DFT results

compound	symmetry	case	theory	remark	result	lab value
Ge₂HfO₈Zr	P2, no. 3	-	MACE-MPA-0 (machine-learned potential)	-	wavenumber of the lowest-lying optical phonon at the Brillouin zone centre (negative if imaginary) 92.03 cm^-1	-
Na2BiSbO6	R3	+1% biaxial strain in the (0001) plane, other dimensions held	DFT-r2SCAN	-	mean nearest-neighbour (NN) spacing 2.089 Å; shortest center-to-vertex distance in the Bi coordination polyhedron 2.112 Å; longest Bi–X distance (X = first-shell neighbor) 2.152 Å	-
CoMnP	P-62m, no. 189	biaxially strained by +2.4% in the (0001) plane	DFT-PBE	-	cell parameter a 5.985 Å; c-axis lattice parameter 3.368 Å; calculated density 6.907 g/cm^3; mean nearest-neighbour (NN) spacing 2.315 Å; shortest center-to-vertex distance in the Mn coordination polyhedron 2.421 Å; longest Mn–X distance (X = first-shell neighbor) 2.709 Å	-
Al₂GaIn₅N₈	Cm, no. 8	biaxially strained by -3.6% in the (001) plane	DFT-PBEsol	-	hole effective mass mh* harmonically averaged over directions 0.279 m_e; strain energy 30.23 meV/atom; avg. in-plane stress (+ = tension) -10.07 GPa	-
GdTe₆Tl₉	I4/m, no. 87	-	PBE+U	-	net magnetization 0.4 μB per atom	-
HfTiO4	Pc	-	DFT-PBE	doubtful	hole effective mass mh* harmonically averaged over directions 2.878 m_e	-
MoNbTe₃	P2₁/m, no. 11	lattice parameters set to NbMoSe₃ values	vdW-DF-cx	-	density of electronic states g(E) within roughly 0.2 eV on either side of the Fermi level 0.522 states/eV per atom	-
WS₂ (tungsten(IV) sulfide)	P6₃/mmc, no. 194	-	PBE+D3(BJ)	-	cell parameter a 3.154 Å; c-axis lattice parameter 12.13 Å; calculated density 7.882 g/cm^3; mean nearest-neighbour (NN) spacing 2.407 Å; shortest center-to-vertex distance in the W coordination polyhedron 2.407 Å; longest W–X distance (X = first-shell neighbor) 2.407 Å	a = 3.155, c = 12.35 Å (hexagonal), density 7.5 g/cm³ (C7)
Cr₅I₄P₄	P3m1, no. 156	biaxially strained by +3% in the (0001) plane	DFT-HSE06	-	maximum site-projected spin moment 3.060 μB	-
GePbSn₂	Pmm2, no. 25	-	DFT-PBE	-	B0 34 GPa	-
CuO₃Sn₂	P4/nmm, no. 129	-	r2SCAN+rVV10	-	computed VBM–CBM gap 0.0 eV	-
Ti2IrCo2Al	Amm2	-0.75% biaxial strain in the (100) plane	DFT-PBEsol	-	longest Al–X distance (X = first-shell neighbor) 2.779 Å; relative change in the (100) interplanar spacing 0.860 %	-
CaCN₂ (calcium carbodiimide)	R-3m, no. 166	[0001]–[1-100] shear strain: +1.5%	PW91	-	electron effective mass m* 0.62 m_e	-
ordered ZnS₀.₅Se₀.₅	Cm, no. 8	biaxially strained by -0.5% in the (100) plane	DFT-r2SCAN	-	hole effective mass mh* harmonically averaged over directions 0.341 m_e	-
Al₂Nb	P6/mmm, no. 191	-	DFT-PBEsol	-	wavenumber of the lowest-lying optical phonon at the Brillouin zone centre (negative if imaginary) 106.5 cm^-1	-
hexagonal gallium monosulfide	-	biaxially strained by +0.8% in the (0001) plane	PBE+D2	-	computed VBM–CBM gap 1.4 eV	unstrained GaS (P63/mmc): band gap 2.5 eV
Mg₇S₆Se	Imm2, no. 44	-	DFT-r2SCAN	-	calculated density 2.271 g/cm^3; mean nearest-neighbour (NN) spacing 2.455 Å; cell parameter a 4.026 Å; cell parameter along the b axis 28.20 Å; c-axis lattice parameter 5.686 Å; average of the 4 shortest interatomic distances from the Mg site 2.466 Å	-
CrN₂Ta	P4/mmm, no. 123	-	revTPSS	-	average volume per atom 10 Å³ per atom	-
Sc2In2GaN5	R3m	-	DFT-PBEsol	-	hole effective mass mh* harmonically averaged over directions 0.446 m_e	-
As₃BiMg₆	R-3m, no. 166	biaxially strained by +0.75% in the (0001) plane	DFT-PBE	-	computed VBM–CBM gap 0.0 eV	-
ordered Mg₀.₅Zn₀.₅O	C2/m, no. 12	biaxially strained by +3% in the (001) plane	DFT-PBEsol	-	hole effective mass mh* harmonically averaged over directions 1.525 m_e; strain energy 14.75 meV/atom; avg. in-plane stress (+ = tension) 7.729 GPa	-
CdSe₃Te₃Zn₅	P3m1, no. 156	-	Stillinger-Weber (force field)	-	average volume per atom 26 Å³ per atom	-
BaLuNa₃Se₄	P-43m, no. 215	uniaxial strain ε = +1% along [001]	HSE06@PBE	-	computed minimum direct band gap 3.414 eV	-
HfO₆SnZn₂	R3, no. 146	-	DFT-r2SCAN	-	computed minimum direct band gap 3.347 eV	-